First-principles data

formula, symmetry, case, functional, remark, result
AlAs (F-43m) with C replacing 1.56% of the As atoms (3.4×10²⁰ cm⁻³), -, "neutral dopants in a periodic supercell, undoped r2SCAN lattice parameters, without SOC", LAK on r²SCAN geometries, the same calculation in HSE06 missed its lab check, "theoretical bandgap shift upon doping, measured between the host-like band edges -0.016 eV"
monoclinic ZrO2, #14, "defect pair of a Hf-on-Zr substitution and an O interstitial, charge -2, atom: O with 3 Zr at 2.09 to 2.19 Å and 5 O at 2.36 to 2.62 Å, part of the defect", r²SCAN ΔSCF, such values missed their lab check, O 1s binding energy minus its site-averaged value in the defect-free lattice -1.34 eV; initial-state O 1s binding-energy shift with respect to the O site average in the pristine crystal -1.15 eV; ΔEB(O 1s) due to final-state effects (vs. site-averaged O in the pristine host) -0.19 eV
La/Al co-doped BaTiO3 perovskite (3 La replacing Ba and 3 Al replacing Ti per 8 f.u.), -, "single SQS, zero stress, Cm, pseudocubic a ≤ b ≤ c, monodomain, 0 K, clamped", r²SCAN+rVV10 with PBEsol's Born charges and ε∞, "this method missed its lab check; functionals disagree over twofold along one direction; the cell is polar, so this may be a frozen ferroelectric's response", minimum principal static relative permittivity 64.3; second-largest principal static dielectric constant 235; highest principal value of the static permittivity tensor 293
clean Ru(0001) surface, -, "C atom (bonded to 3 H and C; one of 12 alike) of intact adsorbed Hf(OtBu)4, surface concentration Γ = 0.63 nm⁻²", PBEsol ΔSCF on r²SCAN+rVV10 geometries, not checked against measurements, "core-level C 1s binding-energy shift (relative to C bonded to 3 H and C in gaseous Hf(OtBu)4, after adding the adsorbate-free surface's work function) -0.56 eV"